First-principles data

crystal  case  theory  result
gaseous SiHMe3⁺  doublet, cation of: trimethylsilane  ωB97X-D3(BJ)  Si–H distance (center to ligand) 1.478 Å; minimum Si–C distance between central atom and ligand 1.833 Å; longest center-to-ligand Si–C distance 2.235 Å; min ∠C-Si-C 101 °; θ_max(C–Si–C) 120 °; smallest C–Si–H bond angle 95 °
intermediate in the aqueous cleavage of the Si-H bond of Si(OH)F2-H by water  3 further explicit waters, in pure water, associative path; at this point: adduct  B3LYP-D4/C-PCM  Si–H_LG distance (LG: leaving group) 1.468 Å
product complex of the gas-phase ligand exchange SiH2Cl2 + Al(N(CH3)2)3 → SiHCl2N(CH3)2 + AlH(N(CH3)2)2  singlet  ωB97X-D3(BJ)  length of the Si–H bond that is cleaved in the reaction 3.65 Å; Mayer bond order of the Si–H bond broken in the reaction 0.00; length of the Al–N bond that is cleaved in the reaction 1.98 Å; Mayer bond order of the Al–N bond broken in the reaction 0.59; Si–N distance (bond formed in the reaction) 1.84 Å; Mayer bond order of the Si–N bond formed in the reaction 0.84
gas-phase reaction SiH(CH3)3 + HI → SiI(CH3)3 + H2  -  ωB97X-D3(BJ)  length of the reacting Si–H bond in the first reactant 1.49 Å; Mayer's bond order for the reacting silicon-hydrogen bond in the first-listed reactant 0.94; Hirshfeld partial charge on the Si atom of the first reactant 0.36 e; bond distance d(H–I) (reactant 2, reacting bond) 1.61 Å; MBO of the reacting H–I bond in reactant 2 0.99
the first intermediate in the aqueous cleavage of the Si-H bond of SiH2(GeH3)-H (a cluster model of SiGe) by OH⁻  3 further explicit waters, etchant at 1 mol/L, associative path; at this point: adduct  B3LYP-D4/C-PCM  Si–H_LG distance (LG: leaving group) 1.488 Å; new Si–O bond length 1.810 Å; angle between the newly formed bond and the leaving-group bond 95 °
intermediate in the aqueous oxidation of the Si-H bond of Si(GeH3)F2-H (a cluster model of SiGe) by peracetic acid  3 further explicit waters, etchant at 1 mol/L, multistep oxidation; at this point: adduct  B3LYP-D4/C-PCM  Si–H_LG distance (LG: leaving group) 1.484 Å; new Si–O bond length 1.879 Å; angle between the newly formed bond and the leaving-group bond 81 °
first transition state in the aqueous cleavage of the Si-H bond of Si(SiH3)F2-H (a cluster model of silicon) by HF  3 further explicit waters, etchant at 1 mol/L, associative path; at this point: Si-F forms and H transfer  B3LYP-D4/C-PCM  Si–H_LG distance (LG: leaving group) 1.470 Å; absolute value of the imaginary frequency 48 1/cm; r(Si–F, forming) 2.507 Å; angle between the incoming and leaving groups at the reaction center 74 °
first transition state in the aqueous cleavage of the Si-H bond of SiH(SiH3)2-H (a cluster model of silicon) by HF2⁻ with NH4⁺  3 further explicit waters, etchant at 1 mol/L, its parts already together, associative path; at this point: Si-F forms and 2 H transfers  B3LYP-D4/C-PCM  Si–H_LG distance (LG: leaving group) 1.485 Å; absolute value of the imaginary frequency 136 1/cm; r(Si–F, forming) 2.113 Å; angle between the incoming and leaving groups at the reaction center 83 °
gaseous SiHBr2I⁺  doublet, cation of: dibromoiodosilane  ωB97X-D3(BJ)  internuclear separation R(Si–H) 1.462 Å; minimum Si–Br distance between central atom and ligand 2.130 Å; longest center-to-ligand Si–Br distance 2.210 Å; internuclear separation R(Si–I) 2.472 Å; angle between two Si–Br bonds 115 °; smallest Br–Si–H bond angle 113 °
the second intermediate in the aqueous cleavage of the Si-H bond of Si-H at a corner of a ten-atom cage cut from silicon and capped with H, as on a (111) face (a cluster model of silicon) by F⁻  3 further explicit waters, etchant at 1 mol/L, associative path; at this point: with the bond broken and a new group on the center  B3LYP-D4/C-PCM  Si–H_LG distance (LG: leaving group) 3.132 Å; new Si–F bond length 1.658 Å; angle between the newly formed bond and the leaving-group bond 112 °
intermediate in the aqueous cleavage of the Si-H bond of SiH2(GeH3)-H (a cluster model of SiGe) by HF  3 further explicit waters, etchant at 1 mol/L, associative path; at this point: adduct  B3LYP-D4/C-PCM  Si–H_LG distance (LG: leaving group) 1.493 Å; new Si–F bond length 1.862 Å; angle between the newly formed bond and the leaving-group bond 88 °
second intermediate in the aqueous cleavage of the Si-H bond of Si(OH)F2-H by OH⁻  3 further explicit waters, etchant at 1 mol/L, associative path; at this point: with the bond broken and a new group on the center  B3LYP-D4/C-PCM  Si–H_LG distance (LG: leaving group) 4.215 Å
first transition state in the aqueous oxidation of the Si-H bond of Si(GeH3)2(SiH3)-H (a cluster model of SiGe) by H2O2  3 further explicit waters, etchant at 1 mol/L, multistep oxidation; at this point: Si-O forms and 2 H transfers  B3LYP-D4/C-PCM  Si–H_LG distance (LG: leaving group) 1.493 Å; absolute value of the imaginary frequency 498 1/cm; r(Si–O, forming) 1.970 Å; angle between the incoming and leaving groups at the reaction center 87 °
gas-phase reaction SiCl(CH3)3 + SiH(OSiH3)3 → SiH(CH3)3 + SiCl(OSiH3)3  second reactant: a molecular model of a hydride; surface modeled: silica  ωB97X-D3(BJ)  length of the newly formed Si–H bond in the first product 1.49 Å; Mayer's bond order for the new silicon-hydrogen bond in the first-listed product 0.94; q_Hirshfeld(Si) in product 1 0.36 e; newly formed Si–Cl bond distance in product 2 2.06 Å; Mayer bond order of the new Si-Cl bond in the second product 1.12; Hirshfeld charge of the reaction-site Si atom in the second product 0.57 e
the second transition state in the aqueous oxidation of the Si-H bond of Si(OSiH3)2(SiH3)-H (a cluster model of silicon's native oxide) by HO2⁻  3 further explicit waters, etchant at 1 mol/L, multistep oxidation; at this point: H-O forms, Si-H breaks, O-O breaks and H transfer  B3LYP-D4/C-PCM  Si–H_LG distance (LG: leaving group) 1.629 Å; absolute value of the imaginary frequency 620 1/cm
gaseous SiH3(NCO)  -  PBE0-D3(BJ)  Si-H bond length (central atom to ligand) 1.480 Å; Si-N bond length (central atom to ligand) 1.706 Å; intrinsic atomic orbital charge on the central Si 0.83 e; net atomic charge of the central silicon atom by Bader partitioning 2.85 e
the first transition state in the aqueous cleavage of the Si-H bond of Si-H on the dimer of a nine-atom cage cut from Si(100) and capped with H (a cluster model of silicon) by HF2⁻  3 further explicit waters, etchant at 1 mol/L, associative path; at this point: Si-F forms  B3LYP-D4/C-PCM  Si–H_LG distance (LG: leaving group) 1.483 Å; absolute value of the imaginary frequency 107 1/cm; r(Si–F, forming) 2.295 Å; angle between the incoming and leaving groups at the reaction center 77 °
gaseous SiH3Me  name: methylsilane  ωB97X-D3(BJ)  Si–H distance (center to ligand) 1.486 Å; internuclear separation R(Si–C) 1.872 Å; ∠C–Si–H 111 °; angle between two Si–H bonds 108 °
second transition state in the aqueous cleavage of the Si-H bond of Si(GeH3)F2-H (a cluster model of SiGe) by OH⁻  3 further explicit waters, etchant at 1 mol/L, associative path; at this point: Si-H breaks  B3LYP-D4/C-PCM  Si–H_LG distance (LG: leaving group) 2.739 Å; absolute value of the imaginary frequency 146 1/cm
gaseous SiH3(iPr)⁺  doublet, cation of: isopropylsilane  ωB97X-D3(BJ)  Si–H distance (center to ligand) 1.472 Å; Si–C distance (center to ligand) 2.145 Å; smallest C–Si–H bond angle 100 °; maximum C-Si-H angle 101 °; min ∠H-Si-H 116 °; θ_max(H–Si–H) 117 °
intermediate in the aqueous cleavage of the Si-H bond of Si(SiH3)2F-H (a cluster model of silicon) by OH⁻  3 further explicit waters, etchant at 1 mol/L, associative path; at this point: adduct  B3LYP-D4/C-PCM  Si–H_LG distance (LG: leaving group) 1.484 Å; new Si–O bond length 1.798 Å; angle between the newly formed bond and the leaving-group bond 90 °
gaseous SiH(OH)3  name: trihydroxysilane  ωB97X-D3(BJ)  Si–H distance (center to ligand) 1.473 Å; Si–O distance (center to ligand) 1.637 Å; smallest H–Si–O bond angle 105 °; maximum H-Si-O angle 113 °; min ∠O-Si-O 105 °; θ_max(O–Si–O) 114 °
first transition state in the aqueous cleavage of the Si-H bond of Si(OSiH3)3-H (a cluster model of silicon's native oxide) by NH3  3 further explicit waters, etchant at 1 mol/L, associative path; at this point: Si-N forms and Si-O forms  B3LYP-D4/C-PCM  Si–H_LG distance (LG: leaving group) 1.471 Å; absolute value of the imaginary frequency 117 1/cm
second intermediate in the aqueous cleavage of the Si-H bond of Si(OSiH3)3-H (a cluster model of silicon's native oxide) by OH⁻ with N(CH3)4⁺  3 further explicit waters, etchant at 1 mol/L, its parts already together, associative path; at this point: with the bond broken and a new group on the center  B3LYP-D4/C-PCM  Si–H_LG distance (LG: leaving group) 3.464 Å